DFT results

Pb3Ge2Si (P3m1), (11-20) surface, 4.5 Å film
functional: GGA-PBE
mean distance to the nearest neighbour: 2.730 Å
distance between the film's outermost nuclei: 3.015 Å
shortest distance between two atoms: 2.681 Å

PdNiGe2 (Pmn21), (100) surface, 5.3 Å film
functional: PET-OMat-S (machine-learned potential)
surface energy: 1.04 J/m²

ZrTiGe2Si2 (C2)
functional: WC
density of states within about 0.4 eV of the Fermi level: 0.361 states/eV per atom

rock-salt HfC (Fm-3m), (001) surface, 13.8 Å film
functional: WC
remark: doubtful: it includes the strain energy of another functional's geometry
surface energy: 2.01 J/m²
experimental value: HfC (phase not stated): mean surface energy = 2.13 J/m² (1723 K, multiphase equilibrium)

platinous sulfide, slab model of the (101) surface, thickness ~9 Å, Te replacing the outermost S atoms
functional: optB88-vdW
work function: 4.96 eV

LiFeSSe (P3m1)
functional: PET-OMat-S (machine-learned potential)
shear modulus (Hill average): 5.70 GPa
Young's modulus (Hill average): 16.01 GPa
elastic constant C11: 34.23 GPa
elastic constant C12: 26.85 GPa
elastic constant C13: 20.82 GPa
elastic constant C33: 49.83 GPa

alpha-cristobalite-like CO2 (P41212), (100) surface, 9.9 Å film
functional: MACE-MPA-0 (machine-learned potential)
surface energy: -0.04 J/m²

NbTiO4(1 0 0) surface (No. 119), d_slab = 5.9 Å
functional: GGA-PBEsol
remark: doubtful
work function: 3.52 eV

Al2Ti (Fm-3m), (111) surface, 10.7 Å film
functional: MACE-MPA-0 (machine-learned potential)
remark: doubtful: the cells may differ in a second way, such as a distortion that only some of them made, so their differences needn't come from the stated change
surface energy: 0.47 J/m²

ZnCdTe2(11-20) surface (No. 160), d_slab = 6.8 Å
functional: GGA-PBE
computed band gap: 1.56 eV

AlRe2B2 (No. 65)
functional: LDA
lattice constant a: 3.023 Å
lattice constant b: 11.50 Å
lattice constant c: 3.002 Å
density: 13.39 g/cm³
mean distance to the nearest neighbour: 2.109 Å
shortest distance between two atoms: 1.817 Å

Mo2W3(1 0 0) surface (No. 12), d_slab = 13.0 Å
functional: GGA-PBE
mean distance to the nearest neighbour: 2.645 Å
distance between the film's outermost nuclei: 11.30 Å
shortest distance between two atoms: 2.560 Å